Relaxed structures from a DFT study of these cases:
- an O vacancy with added 2 F near the interface of amorphous SiO2 on amorphous InGaZnO4
- an O vacancy near the interface of amorphous SiO2 on amorphous InGaZnO4

They can include metastable forms and reference structures, such as a clean host or a free molecule. Learned potentials proposed many of the starting structures, and made any amorphous part.

A periodic cell (F2Ga20In20O149Si35Zn20, charge +4), relaxed in r2SCAN:
246
Lattice="11 0 0 0 11 0 0 0 26.3236" pbc="T T T"
O 6.862 4.588 0.012
O 7.616 9.96 0.057
O 4.756 10.298 0.171
O 6.675 1.926 0.369
O 1.51 7.564 0.516
Zn 8.973 2.032 0.602
O 4.639 3.797 0.583
Zn 0.423 5.867 0.567
Ga 6.402 0.193 0.808
O 2.19 2.526 0.782
In 5.39 5.841 0.914
O 2.071 10.414 0.86
O 9.515 6.196 0.96
O 6.514 7.604 1.203
O 9.957 9.224 1.153
Ga 0.795 8.888 1.726
In 8.521 7.725 1.819
F 8.244 0.692 1.972
Zn 3.08 3.901 1.973
O 9.175 3.284 2.082
In 2.002 1.038 2.249
O 1.124 4.802 2.156
O 6.031 10.719 2.548
Zn 4.72 9.325 2.576
O 4.407 5.385 2.729
Ga 10.788 3.661 2.837
O 3.016 8.386 2.773
O 0.099 7.614 3.058
O 0.814 10.226 3.18
O 0.46 2.015 3.274
Zn 7.978 2.39 3.263
O 6.117 2.814 3.261
O 3.536 10.939 3.366
O 3.19 2.573 3.495
O 8.208 8.642 3.667
Ga 5.675 4.503 3.821
Zn 0.935 6.013 3.771
Zn 3.853 6.952 3.805
Zn 7.563 10.453 3.789
O 7.087 5.684 3.941
Ga 2.371 9.661 4.012
In 5.058 1.206 4.051
O 5.246 8.245 4.353
O 8.67 0.989 4.471
O 10.48 4.589 4.482
In 10.749 0.624 4.639
In 10.029 8.261 4.737
O 2.474 6.216 4.943
Zn 6.939 7.467 4.935
Ga 2.62 2.271 5.237
In 8.509 4.947 5.322
O 6.297 10.925 5.294
O 1.697 0.714 5.517
O 4.849 4.628 5.482
O 7.343 3.256 5.733
O 2.612 9.092 5.696
O 8.663 6.993 5.818
O 10.276 9.985 5.81
O 4.287 1.866 5.975
Zn 5.111 9.368 5.993
O 0.217 7.123 6.103
F 10.417 2.107 6.316
O 1.994 3.657 6.35
Ga 3.255 5.078 6.292
In 7.799 1.244 6.373
Zn 0.086 4.013 6.361
Ga 1.932 7.587 6.498
Ga 5.729 3.61 6.805
O 6.287 7.995 6.985
O 9.543 4.862 7.277
In 2.074 10.584 7.262
O 3.043 6.471 7.453
Ga 9.993 6.755 7.479
O 4.286 10.186 7.554
Ga 4.579 0.997 7.745
O 6.172 1.906 7.665
Zn 9.963 10.004 7.715
O 6.657 4.978 7.793
O 7.971 10.723 7.874
O 4.129 4.014 7.971
Ga 7.493 8.91 8.027
O 1.614 8.734 8.199
O 8.661 2.241 8.329
O 9.225 8.262 8.269
O 2.833 1.335 8.381
Zn 5.657 6.599 8.364
O 0.343 0.104 8.457
Zn 10.521 1.819 8.535
Ga 2.541 3.157 8.511
Ga 8.053 4.013 8.594
O 0.69 3.391 8.801
O 0.343 6.307 8.776
Ga 7.07 1.265 9.312
In 2.278 7.067 9.395
O 4.412 7.601 9.486
Ga 10.799 4.816 9.642
O 5.194 0.639 9.702
O 6.867 8.929 9.764
In 4.81 9.575 9.839
O 6.831 3.127 9.924
Zn 5.096 4.051 9.901
O 8.959 4.954 9.921
Zn 0.952 9.681 9.948
O 3.321 3.142 10.322
O 6.128 5.83 10.534
O 3.244 5.741 10.683
O 2.866 10.132 10.721
O 10.343 10.302 10.816
O 7.813 0.596 10.893
In 3.174 1.153 10.867
In 8.438 9.463 11.022
O 1.34 8.082 11.119
Ga 7.869 5.787 11.232
O 0.485 4.987 11.349
O 9.792 2.493 11.37
Ga 4.695 6.689 11.372
Zn 2.337 4.29 11.53
O 8.847 7.287 11.698
Ga 10.59 0.863 11.802
In 7.747 2.578 11.818
O 1.28 1.615 11.869
O 4.747 8.481 12.043
O 5.705 2.511 12.369
In 0.186 6.903 12.403
Zn 10.5 3.853 12.591
O 7.661 4.569 12.605
In 2.674 8.978 12.732
O 3.577 1.061 12.986
O 7.584 9.433 12.964
O 4.527 5.675 13.094
O 9.868 0.035 13.354
O 2.173 6.883 13.409
Si 5.059 1.488 13.5
O 2.383 4.168 13.462
O 5.91 0.104 13.608
O 10.221 5.496 13.647
Zn 8.486 7.817 13.646
Ga 5.713 9.144 13.563
O 10.37 8.393 13.664
O 1.309 10.214 13.726
Zn 7.88 0.168 13.795
In 1.878 2.025 13.915
In 5.952 4.215 13.867
Si 3.07 5.61 13.919
O 8.169 2.057 14.005
O 10.8 2.654 14.069
Si 10.785 9.89 14.132
O 6.564 7.651 14.383
O 4.034 9.214 14.504
O 5.018 2.523 14.726
Si 9.43 2.525 14.958
Si 9.737 5.428 15.198
O 8.608 6.623 15.384
O 9.047 4.003 15.496
O 6.345 5.217 15.548
O 3.38 5.638 15.498
Si 6.948 6.669 15.644
O 10.294 10.016 15.676
O 2.122 2.004 15.896
O 10.998 5.655 16.146
Si 4.007 9.684 16.087
O 9.713 1.532 16.184
O 5.331 10.599 16.238
O 7.842 10.785 16.411
O 2.687 10.508 16.491
Si 9.45 0 16.645
O 4.389 3.738 17.034
Si 3.535 5.096 17.026
O 6.591 7.354 17.047
Si 2.418 0.998 17.113
O 4.19 8.45 17.09
Si 6.46 0.18 17.226
O 6.258 1.778 17.373
O 2.042 4.876 17.623
Si 0.54 5.482 17.657
Si 4.923 2.527 17.942
Si 5.204 7.482 17.899
O 3.724 1.432 17.976
O 4.382 6.099 17.98
O 1.164 0.993 18.123
O 9.858 10.768 18.172
O 0.566 6.975 18.272
O 10.531 4.544 18.509
O 6.415 10.512 18.694
Si 10.853 0.734 19.026
O 10.002 2.081 19.295
O 5.693 8.071 19.328
O 5.293 3.093 19.41
O 2.573 8.097 19.607
Si 1.125 7.372 19.723
Si 10.28 3.587 19.792
Si 5.815 9.605 19.891
O 4.291 9.97 20.315
O 0.291 0.048 20.404
O 3.058 3.986 20.451
O 0.124 8.406 20.457
O 1.301 6.025 20.593
O 0.594 3.509 20.716
Si 4.643 3.848 20.671
O 9.071 4.136 20.747
O 5.185 5.367 20.858
Si 3.283 8.835 20.871
Si 1.721 4.566 21.12
O 6.677 9.797 21.241
Si 0.562 9.731 21.291
O 2.122 9.585 21.712
O 4.007 7.682 21.762
O 4.932 3.004 22.015
Si 4.949 6.41 22.071
Si 8.779 3.937 22.323
O 6.424 6.935 22.428
O 7.521 2.969 22.542
O 10.715 9.841 22.642
O 1.867 4.694 22.724
O 8.854 7.943 22.756
Si 6.656 10.35 22.78
O 6.016 0.826 22.919
Si 6.066 2.428 23
O 10.117 3.4 23.062
O 8.451 5.343 23.144
Si 7.786 6.845 23.237
O 8.223 10.487 23.201
O 4.314 5.582 23.343
Si 9.372 9.366 23.348
O 5.888 9.35 23.782
Si 2.878 5.065 23.912
O 5.738 2.961 24.501
Si 10.569 3.435 24.612
O 2.965 3.719 24.834
O 2.293 6.345 24.757
O 7.51 6.973 24.849
O 0.753 2.383 24.884
O 9.682 9.171 24.928
O 2.838 9.113 25.098
O 3.003 0.931 25.209
O 10.855 4.957 25.187
O 9.16 3.184 25.436
Si 2.267 2.387 25.477
In 8.676 5.303 25.636
In 6.083 8.496 25.601
Si 2.72 7.593 25.7
Si 3.168 10.476 25.948
O 9.819 0.563 26.145
Si 5.931 3.24 26.074
O 4.265 7.273 26.174
Si 9.29 10.066 26.214

A periodic cell (F2Ga20In20O149Si35Zn20, charge +4), relaxed in r2SCAN:
246
Lattice="11 0 0 0 11 0 0 0 26.3236" pbc="T T T"
O 7.666 9.935 0.065
O 4.789 10.269 0.168
O 6.706 1.896 0.346
O 1.557 7.522 0.504
Zn 8.974 2.013 0.595
O 4.671 3.771 0.576
Zn 0.455 5.839 0.557
Ga 6.442 0.164 0.811
O 2.199 2.52 0.755
O 2.11 10.402 0.841
In 5.435 5.815 0.905
O 9.55 6.147 0.951
O 10.027 9.183 1.14
O 6.596 7.545 1.169
In 8.594 7.707 1.808
Ga 0.897 8.836 1.76
F 8.228 0.665 1.981
Zn 3.082 3.894 1.951
O 9.174 3.242 2.093
In 1.979 1.03 2.21
O 1.123 4.777 2.164
O 6.013 10.697 2.54
Zn 4.63 9.36 2.565
O 4.392 5.391 2.7
Ga 10.78 3.646 2.842
O 2.898 8.428 2.796
O 0.085 7.572 3.047
O 6.126 2.812 3.248
O 0.801 10.24 3.15
O 0.481 2.016 3.304
Zn 7.979 2.348 3.276
O 3.525 10.946 3.347
O 3.198 2.565 3.467
O 8.218 8.626 3.654
Ga 5.646 4.496 3.801
Zn 0.912 5.977 3.792
Zn 3.803 6.968 3.762
Zn 7.519 10.413 3.8
O 7.068 5.66 3.928
In 5.053 1.211 4.021
Ga 2.324 9.745 4.08
O 5.221 8.243 4.295
O 8.656 0.929 4.487
O 10.452 4.552 4.494
In 10.732 0.593 4.62
In 10.027 8.217 4.733
O 2.469 6.196 4.93
Zn 6.916 7.45 4.885
Ga 2.602 2.252 5.196
In 8.477 4.926 5.316
O 6.246 10.916 5.281
O 1.731 0.651 5.455
O 4.827 4.607 5.461
O 7.32 3.221 5.746
O 2.667 9.06 5.706
O 8.643 6.977 5.798
O 10.513 9.897 5.789
O 4.28 1.875 5.947
Zn 5.069 9.338 5.969
O 0.219 7.053 6.089
F 10.384 2.027 6.34
O 1.958 3.623 6.314
Ga 3.233 5.046 6.279
In 7.774 1.222 6.397
Zn 0.041 3.943 6.384
Ga 1.928 7.559 6.486
Ga 5.693 3.585 6.788
O 6.265 7.97 6.937
In 2.024 10.544 7.248
O 9.496 4.83 7.272
O 3.063 6.455 7.435
Ga 10.01 6.698 7.48
O 4.291 10.169 7.56
O 8.115 10.592 7.648
Ga 4.523 0.989 7.69
O 6.13 1.871 7.688
Zn 10.005 9.911 7.655
O 6.606 4.967 7.773
O 4.07 3.973 7.933
Ga 7.517 8.866 7.947
O 1.588 8.69 8.179
O 2.78 1.295 8.306
Zn 5.64 6.622 8.34
O 9.231 8.18 8.274
O 8.572 2.233 8.38
O 0.314 0.061 8.472
Ga 2.474 3.103 8.473
Zn 10.417 1.744 8.578
Ga 8.012 4.034 8.591
O 0.378 6.223 8.748
O 0.617 3.327 8.753
Ga 6.889 1.412 9.418
In 2.293 7.018 9.382
O 4.389 7.627 9.477
Ga 10.793 4.76 9.642
O 5.096 0.678 9.736
O 6.86 9.014 9.674
In 4.787 9.598 9.788
Zn 4.966 4.163 9.857
O 8.957 4.934 9.922
Zn 0.933 9.653 9.946
O 6.729 3.235 9.959
O 3.232 3.096 10.272
O 6.187 5.954 10.491
O 3.384 5.645 10.598
O 2.835 10.119 10.715
O 10.334 10.308 10.834
O 7.753 0.661 10.879
In 3.147 1.137 10.883
In 8.404 9.522 10.963
O 1.355 8.038 11.081
Ga 7.891 5.828 11.215
O 0.513 4.986 11.327
Ga 4.732 6.727 11.349
O 9.806 2.501 11.372
Zn 2.363 4.292 11.513
O 8.889 7.317 11.672
Ga 10.593 0.868 11.819
In 7.773 2.644 11.831
O 1.278 1.61 11.899
O 4.752 8.508 12.031
O 5.729 2.526 12.394
In 0.161 6.912 12.371
Zn 10.568 3.845 12.595
O 7.648 4.624 12.6
In 2.679 8.969 12.718
O 7.579 9.457 12.911
O 3.594 1.068 12.99
O 4.536 5.705 13.073
O 9.876 0.038 13.367
O 2.405 4.174 13.443
O 2.175 6.883 13.378
Si 5.071 1.499 13.51
O 5.925 0.12 13.638
O 10.238 5.493 13.632
Zn 8.492 7.851 13.611
Ga 5.72 9.164 13.55
O 10.38 8.393 13.669
O 1.322 10.205 13.717
Zn 7.893 0.185 13.774
In 1.898 2.031 13.925
In 5.947 4.245 13.858
Si 3.079 5.622 13.899
O 8.191 2.076 13.997
O 10.824 2.658 14.086
Si 10.8 9.889 14.134
O 6.59 7.68 14.366
O 4.044 9.216 14.496
O 5.009 2.551 14.725
Si 9.446 2.537 14.962
Si 9.752 5.441 15.183
O 8.626 6.637 15.364
O 9.063 4.017 15.494
O 6.353 5.244 15.535
O 3.398 5.638 15.477
Si 6.969 6.692 15.626
O 10.325 10.023 15.682
O 2.155 2.015 15.902
O 0.015 5.668 16.131
Si 4.02 9.68 16.08
O 9.716 1.538 16.186
O 5.349 10.585 16.243
O 7.863 10.774 16.41
O 2.705 10.513 16.484
Si 9.468 0.002 16.643
O 4.414 3.738 17.022
Si 3.557 5.095 17.006
O 6.607 7.376 17.028
Si 2.443 1.001 17.113
O 4.192 8.443 17.082
Si 6.482 0.172 17.223
O 6.279 1.772 17.355
O 2.063 4.876 17.601
Si 0.561 5.484 17.639
Si 4.95 2.525 17.929
Si 5.221 7.484 17.883
O 3.75 1.432 17.976
O 4.407 6.095 17.961
O 1.188 0.994 18.118
O 9.879 10.767 18.17
O 0.594 6.974 18.262
O 10.557 4.541 18.492
O 6.441 10.514 18.696
Si 10.877 0.732 19.021
O 10.027 2.078 19.286
O 5.712 8.068 19.314
O 5.331 3.094 19.393
O 2.603 8.09 19.602
Si 1.154 7.368 19.714
Si 10.309 3.585 19.776
Si 5.841 9.598 19.886
O 4.319 9.965 20.315
O 0.323 0.045 20.397
O 3.092 3.987 20.426
O 0.153 8.404 20.448
O 1.328 6.021 20.584
O 0.626 3.506 20.696
Si 4.675 3.845 20.654
O 9.1 4.13 20.731
O 5.221 5.362 20.843
Si 3.312 8.827 20.868
Si 1.754 4.56 21.102
O 6.705 9.774 21.237
Si 0.593 9.727 21.283
O 2.151 9.576 21.708
O 4.04 7.672 21.756
O 4.957 2.995 21.996
Si 4.987 6.401 22.059
Si 8.807 3.923 22.306
O 6.461 6.929 22.414
O 7.545 2.961 22.528
O 10.744 9.841 22.632
O 1.908 4.679 22.705
O 8.891 7.938 22.742
Si 6.686 10.336 22.773
O 6.041 0.812 22.892
Si 6.09 2.414 22.98
O 10.141 3.377 23.044
O 8.489 5.332 23.123
Si 7.827 6.834 23.218
O 8.253 10.48 23.191
O 4.357 5.564 23.327
Si 9.404 9.361 23.34
O 5.925 9.341 23.787
Si 2.92 5.046 23.892
O 5.757 2.933 24.484
Si 10.603 3.41 24.591
O 2.34 6.326 24.737
O 0.791 2.357 24.844
O 3.002 3.7 24.814
O 7.555 6.954 24.83
O 9.718 9.168 24.918
O 2.874 9.09 25.088
O 3.046 0.915 25.196
O 10.893 4.932 25.166
O 9.203 3.163 25.429
Si 2.3 2.368 25.452
In 8.706 5.282 25.617
In 6.139 8.47 25.601
Si 2.763 7.569 25.688
Si 3.206 10.456 25.933
Si 5.957 3.212 26.057
O 9.867 0.544 26.188
O 4.307 7.257 26.176
Si 9.345 10.041 26.225
O 6.892 4.557 26.308

A periodic cell (F2Ga20In20O149Si35Zn20), relaxed in r2SCAN:
246
Lattice="11 0 0 0 11 0 0 0 26.3236" pbc="T T T"
Si 9.415 10.014 0.007
O 9.994 0.477 0.096
O 7.73 9.936 0.084
O 6.729 1.93 0.348
Zn 8.995 2.007 0.547
Zn 0.462 5.798 0.544
O 1.515 7.572 0.514
O 4.655 3.78 0.591
O 2.157 2.564 0.71
Ga 6.527 0.179 0.839
In 5.401 5.845 0.909
O 2.642 10.585 0.896
O 9.567 6.057 0.962
O 6.672 7.482 1.096
O 10.019 9.036 1.193
In 8.613 7.567 1.893
Zn 3.036 3.94 1.97
Ga 0.785 8.63 1.988
F 8.031 0.592 2.053
O 9.152 3.209 2.083
Zn 4.016 9.672 2.104
In 1.927 1.093 2.197
O 1.088 4.784 2.198
O 5.687 10.608 2.38
O 4.368 5.442 2.711
Ga 10.724 3.635 2.857
O 2.638 8.465 2.868
O 0.717 10.263 3.082
Zn 7.937 2.259 3.233
O 6.076 2.783 3.236
O 10.886 7.448 3.164
O 0.496 2.044 3.375
O 3.362 0.024 3.474
O 3.171 2.621 3.461
O 8.122 8.468 3.689
Ga 5.581 4.457 3.805
Zn 3.777 7.087 3.756
Zn 6.699 9.707 3.779
Zn 0.839 5.92 3.924
In 5.004 1.193 4.011
O 7.045 5.565 3.957
Ga 2.166 9.856 4.21
O 5.236 8.213 4.417
O 10.409 4.502 4.533
In 10.622 0.576 4.612
O 8.661 1.067 4.551
O 2.461 6.213 4.924
In 9.856 8.167 4.851
Zn 6.789 7.22 5.082
Ga 2.521 2.203 5.16
O 6.112 10.851 5.257
In 8.436 4.806 5.352
O 1.645 0.581 5.452
O 4.784 4.591 5.479
O 7.21 3.175 5.798
O 2.604 9.027 5.751
O 10.533 9.841 5.79
O 4.192 1.829 5.933
O 8.58 6.853 5.919
O 0.162 6.986 6.113
Zn 4.926 9.234 6.077
In 7.64 1.119 6.333
O 1.917 3.599 6.275
Ga 3.175 5.029 6.257
F 10.453 1.971 6.424
Zn 0.008 3.88 6.45
Ga 1.85 7.535 6.543
Ga 5.632 3.566 6.827
O 6.19 7.901 7.055
O 9.457 4.74 7.314
In 1.92 10.507 7.297
O 2.96 6.385 7.466
Ga 9.942 6.622 7.51
O 4.192 10.128 7.633
O 8.073 10.501 7.566
Ga 4.427 0.952 7.679
O 6.05 1.795 7.687
Zn 9.958 9.868 7.661
O 6.567 4.936 7.798
O 4.015 3.915 7.951
Ga 7.474 8.81 7.988
O 1.529 8.633 8.213
O 2.69 1.267 8.263
O 9.194 8.133 8.301
O 8.487 2.181 8.39
O 0.238 0.018 8.503
Ga 2.413 3.058 8.493
Zn 5.67 6.587 8.487
Zn 10.327 1.691 8.59
Ga 7.96 3.98 8.613
O 0.562 3.288 8.757
O 0.323 6.177 8.782
Ga 6.784 1.407 9.431
In 2.259 6.955 9.426
O 4.322 7.609 9.537
Ga 10.756 4.706 9.678
O 6.812 9.022 9.704
O 4.992 0.672 9.76
In 4.728 9.585 9.81
Zn 4.867 4.095 9.893
O 8.921 4.88 9.945
O 6.644 3.236 9.956
Zn 0.888 9.615 10.01
O 3.136 3.032 10.287
O 6.226 6.032 10.509
O 3.434 5.553 10.617
O 7.666 0.65 10.85
O 2.793 10.096 10.775
O 10.297 10.293 10.907
In 3.123 1.107 10.989
In 8.345 9.594 10.979
O 1.355 7.976 11.115
O 0.51 4.957 11.344
Ga 7.901 5.799 11.256
O 9.752 2.465 11.395
Ga 4.728 6.706 11.376
Zn 2.341 4.252 11.563
O 8.927 7.267 11.695
In 7.718 2.592 11.837
Ga 10.564 0.859 11.877
O 1.252 1.59 11.977
O 4.737 8.487 12.064
O 5.684 2.486 12.369
In 0.123 6.886 12.383
Zn 10.522 3.811 12.598
O 7.618 4.583 12.614
In 2.669 8.924 12.747
O 7.572 9.453 12.909
O 3.573 1.084 13.073
O 4.55 5.694 13.109
O 2.172 6.852 13.413
O 9.897 0.035 13.454
Si 5.078 1.508 13.55
O 2.429 4.156 13.494
Zn 8.491 7.851 13.591
Ga 5.736 9.169 13.552
O 5.905 0.109 13.657
O 10.215 5.472 13.655
O 10.388 8.369 13.725
O 1.344 10.153 13.774
Zn 7.879 0.166 13.858
In 5.946 4.183 13.913
Si 3.096 5.609 13.927
In 1.882 2.025 14.003
O 8.193 2.078 14.034
O 10.827 2.67 14.127
Si 10.816 9.865 14.174
O 6.593 7.697 14.41
O 4.053 9.189 14.52
O 5.068 2.502 14.799
Si 9.45 2.536 14.983
Si 9.744 5.435 15.201
O 8.629 6.626 15.411
O 3.406 5.647 15.513
O 9.078 4.01 15.555
O 6.349 5.247 15.562
Si 6.972 6.689 15.637
O 10.368 10.005 15.742
O 2.068 2.002 15.983
O 0.025 5.683 16.136
Si 4.039 9.674 16.084
O 9.731 1.542 16.221
O 5.367 10.581 16.254
O 7.887 10.778 16.401
O 2.727 10.501 16.503
Si 9.495 0.005 16.659
Si 3.576 5.106 17.036
Si 2.448 0.983 17.142
O 4.38 3.73 17.07
O 6.639 7.369 17.059
O 4.222 8.451 17.107
Si 6.503 0.179 17.21
O 6.299 1.774 17.375
O 2.075 4.92 17.64
Si 0.574 5.521 17.637
Si 4.949 2.509 17.933
Si 5.252 7.488 17.895
O 3.774 1.397 17.998
O 4.431 6.105 17.992
O 1.248 0.889 18.221
O 0.609 7.023 18.25
O 9.869 10.78 18.203
O 10.564 4.593 18.506
O 6.496 10.509 18.679
Si 10.895 0.715 19.058
O 10.089 2.099 19.28
O 5.745 8.076 19.331
O 5.348 3.063 19.408
O 2.644 8.164 19.565
Si 1.215 7.408 19.684
Si 10.324 3.61 19.77
Si 5.912 9.611 19.885
O 4.397 9.995 20.334
O 0.239 0.041 20.475
O 3.097 3.907 20.451
O 1.449 6.047 20.51
O 0.212 8.401 20.471
O 0.624 3.579 20.712
Si 4.686 3.802 20.668
O 9.079 4.113 20.699
O 5.187 5.336 20.847
Si 3.367 8.864 20.845
Si 1.795 4.591 21.09
O 6.812 9.818 21.2
Si 0.627 9.728 21.319
O 4.067 7.682 21.721
O 2.208 9.627 21.676
O 4.981 2.96 22.011
Si 5.017 6.411 22.042
Si 8.818 3.939 22.289
O 6.517 6.902 22.322
O 7.553 2.984 22.544
O 1.946 4.794 22.683
O 10.858 9.766 22.715
O 8.923 7.973 22.761
Si 6.798 10.329 22.761
O 6.114 0.793 22.918
Si 6.115 2.398 23.011
O 10.169 3.411 22.995
O 8.529 5.365 23.055
Si 7.85 6.854 23.19
O 8.371 10.528 23.153
O 4.394 5.622 23.342
Si 9.47 9.373 23.395
O 6.104 9.246 23.708
Si 2.928 5.16 23.9
O 5.738 2.923 24.497
Si 10.595 3.454 24.563
O 2.38 6.467 24.71
O 0.793 2.394 24.776
O 2.972 3.82 24.823
O 7.568 6.929 24.792
O 9.755 9.188 24.969
O 3.071 1.037 25.056
O 10.932 4.954 25.14
O 2.856 9.201 25.078
O 9.181 3.175 25.342
Si 2.284 2.451 25.411
In 8.7 5.263 25.622
In 6.238 8.521 25.599
Si 2.741 7.689 25.722
Si 3.398 10.599 25.771
Si 5.948 3.228 26.076
O 5.006 10.391 26.105
O 6.854 4.592 26.274
O 4.264 7.396 26.285

A periodic cell (F2Ga20In20O149Si35Zn20), relaxed in HSE06:
246
Lattice="11 0 0 0 11 0 0 0 26.3236" pbc="T T T"
O 6.868 4.575 0.001
O 7.687 9.922 0.116
O 6.7 1.912 0.363
Zn 8.982 2.028 0.498
O 1.555 7.537 0.517
O 4.656 3.777 0.576
Zn 0.43 5.843 0.562
O 2.154 2.54 0.736
Ga 6.45 0.167 0.83
In 5.412 5.822 0.919
O 2.279 10.485 0.865
O 9.532 6.144 0.965
O 6.637 7.497 1.119
O 10.051 9.134 1.152
In 8.607 7.716 1.808
Ga 0.904 8.742 1.896
F 8.166 0.624 2.017
Zn 3.034 3.901 1.955
O 9.174 3.226 2.053
In 1.962 1.037 2.208
O 1.077 4.782 2.19
O 5.903 10.72 2.521
O 4.352 5.407 2.7
Zn 4.529 9.378 2.724
Ga 10.736 3.632 2.848
O 2.703 8.454 2.869
O 10.971 7.533 3.104
O 0.736 10.275 3.12
Zn 7.94 2.333 3.186
O 0.485 2.03 3.341
O 6.083 2.805 3.282
O 3.16 2.566 3.448
O 3.448 10.956 3.455
O 8.162 8.625 3.629
Ga 5.575 4.481 3.819
Zn 3.682 6.976 3.776
Zn 7.455 10.421 3.781
O 7.015 5.611 3.914
Zn 0.819 5.95 3.857
In 5.013 1.201 4.026
Ga 2.2 9.817 4.17
O 5.113 8.227 4.322
O 8.601 0.967 4.493
O 10.37 4.53 4.504
In 10.647 0.593 4.591
Zn 6.84 7.424 4.791
In 9.915 8.186 4.774
O 2.395 6.172 4.962
Ga 2.519 2.216 5.16
In 8.409 4.929 5.332
O 6.195 10.929 5.29
O 1.643 0.612 5.447
O 4.755 4.6 5.479
O 10.461 9.88 5.738
O 7.25 3.247 5.801
O 8.554 6.96 5.803
O 2.539 9.047 5.755
O 4.194 1.852 5.911
Zn 5.07 9.332 6.003
O 0.145 7.045 6.122
F 10.331 2.015 6.335
O 1.882 3.598 6.263
Ga 3.149 5.018 6.297
In 7.688 1.232 6.387
Zn 10.968 3.917 6.398
Ga 1.842 7.549 6.55
Ga 5.638 3.617 6.819
O 6.208 7.991 7.018
O 9.435 4.833 7.283
In 1.933 10.525 7.275
O 2.938 6.4 7.477
Ga 9.952 6.68 7.511
Ga 4.426 0.993 7.634
Zn 9.97 9.897 7.617
O 4.216 10.172 7.574
O 8.103 10.579 7.561
O 6.033 1.87 7.687
O 6.536 4.976 7.809
O 3.972 3.928 7.929
Ga 7.481 8.893 7.95
O 2.693 1.282 8.227
O 1.543 8.671 8.23
O 9.179 8.175 8.267
O 8.482 2.25 8.367
Zn 5.687 6.681 8.448
O 0.24 0.056 8.458
Ga 2.387 3.052 8.496
Zn 10.314 1.716 8.59
Ga 7.947 4.037 8.604
O 0.542 3.317 8.741
O 0.322 6.217 8.789
Ga 6.723 1.478 9.447
In 2.265 6.993 9.43
O 4.322 7.654 9.532
O 4.973 0.705 9.744
Ga 10.761 4.742 9.672
O 6.809 9.11 9.665
In 4.707 9.629 9.738
Zn 4.839 4.133 9.852
O 8.927 4.894 9.937
O 6.629 3.295 9.956
Zn 0.891 9.641 10.012
O 3.114 3.036 10.278
O 6.261 6.122 10.495
O 3.465 5.579 10.595
O 7.662 0.726 10.817
O 2.811 10.127 10.772
In 8.32 9.695 10.941
O 10.285 10.346 10.878
In 3.138 1.127 11.021
O 1.364 7.99 11.126
Ga 7.914 5.826 11.246
O 0.52 4.976 11.335
O 9.773 2.474 11.418
Ga 4.751 6.739 11.363
Zn 2.359 4.293 11.549
O 8.964 7.257 11.701
In 7.744 2.631 11.834
Ga 10.587 0.874 11.904
O 1.275 1.586 12.013
O 4.726 8.49 12.089
O 5.724 2.484 12.366
In 0.121 6.899 12.385
Zn 10.558 3.821 12.611
O 7.61 4.605 12.595
In 2.679 8.915 12.753
O 7.562 9.483 12.854
O 3.603 1.133 13.086
O 4.558 5.7 13.098
O 2.186 6.854 13.409
O 9.915 0.023 13.454
O 2.446 4.169 13.48
Si 5.114 1.533 13.556
Zn 8.496 7.887 13.557
Ga 5.739 9.188 13.554
O 5.918 0.125 13.687
O 10.24 5.475 13.665
O 10.391 8.369 13.731
O 1.354 10.122 13.779
Zn 7.893 0.176 13.852
In 5.962 4.217 13.903
Si 3.111 5.619 13.923
In 1.913 2.065 14.02
O 8.231 2.082 14.017
O 10.853 2.671 14.141
Si 10.827 9.857 14.182
O 6.649 7.758 14.429
O 4.07 9.209 14.535
O 5.114 2.542 14.788
Si 9.471 2.536 14.984
Si 9.758 5.436 15.207
O 8.653 6.626 15.421
O 9.092 4.008 15.549
O 6.357 5.296 15.532
O 3.415 5.64 15.506
Si 7.006 6.719 15.64
O 10.359 10.004 15.742
O 2.086 1.982 15.989
O 0.035 5.673 16.146
Si 4.054 9.677 16.101
O 9.732 1.534 16.218
O 5.375 10.587 16.288
O 7.888 10.784 16.446
O 2.741 10.494 16.531
Si 9.497 0.003 16.669
Si 3.589 5.112 17.032
O 4.382 3.73 17.074
O 6.664 7.38 17.067
O 4.239 8.443 17.106
Si 6.503 0.184 17.248
Si 2.457 0.977 17.159
O 6.296 1.778 17.402
O 2.091 4.944 17.64
Si 0.577 5.506 17.646
Si 4.946 2.516 17.947
Si 5.272 7.487 17.892
O 3.774 1.406 18.015
O 4.457 6.104 17.977
O 1.255 0.89 18.233
O 9.891 10.765 18.202
O 0.57 6.996 18.28
O 10.585 4.549 18.497
O 6.48 10.521 18.718
Si 10.905 0.699 19.065
O 10.085 2.072 19.287
O 5.747 8.077 19.331
O 5.337 3.077 19.417
O 2.602 8.129 19.583
Si 1.173 7.379 19.713
Si 10.332 3.582 19.767
Si 5.879 9.605 19.9
O 4.353 9.966 20.321
O 0.242 0.019 20.478
O 3.102 3.932 20.484
O 1.399 6.023 20.546
O 0.178 8.381 20.492
O 0.635 3.536 20.702
Si 4.69 3.814 20.681
O 9.096 4.102 20.691
O 5.206 5.341 20.851
Si 3.332 8.838 20.851
Si 1.775 4.569 21.112
O 6.744 9.804 21.236
Si 0.604 9.707 21.33
O 4.037 7.662 21.724
O 2.181 9.597 21.691
O 4.999 2.971 22.016
Si 4.987 6.398 22.051
Si 8.822 3.939 22.279
O 6.461 6.921 22.378
O 7.573 2.965 22.525
O 1.903 4.748 22.705
O 8.877 7.961 22.742
O 10.822 9.753 22.717
Si 6.761 10.337 22.785
O 6.102 0.807 22.929
Si 6.133 2.408 23.009
O 10.177 3.44 22.997
O 8.494 5.363 23.019
O 8.341 10.518 23.134
Si 7.822 6.839 23.196
O 4.35 5.58 23.32
Si 9.427 9.355 23.376
O 6.062 9.301 23.777
Si 2.906 5.102 23.906
O 5.784 2.944 24.497
Si 10.58 3.483 24.568
O 2.365 6.406 24.721
O 0.763 2.413 24.816
O 2.969 3.754 24.816
O 7.553 6.912 24.8
O 9.676 9.149 24.95
O 3.029 0.975 25.142
O 2.876 9.14 25.101
O 10.899 4.975 25.164
O 9.149 3.222 25.318
Si 2.261 2.408 25.438
In 6.173 8.502 25.619
In 8.691 5.285 25.653
Si 2.763 7.627 25.714
Si 3.27 10.529 25.904
Si 5.952 3.225 26.081
O 9.91 0.513 26.238
O 4.298 7.301 26.215
Si 9.377 10.043 26.273
O 4.876 10.348 26.314
